Computed values

Ge(110), with one H on each top Ge atom, etch step (*Ge)(*GeH)2GeH + H(g) → (*GeH)2GeH2 + *Ge• (H• breaking the Ge-Ge back bond), 1.36 nm² cell; r2SCAN+rVV10; equilibrium length of the product's new Ge-H bond 1.54 Å
2×1-reconstructed Si0.5Ge0.5(100) surface, one H per dimer atom, etch step (*Ge)2GeH2 + H(g) → (*Ge)GeH3 + *Ge• (H• breaking the Ge-Ge back bond; once the site has reacted with 1 H2), 1.22 nm² supercell; r2SCAN+rVV10 (remark: one random arrangement of the alloy); d_Ge-H (new bond, product) 1.54 Å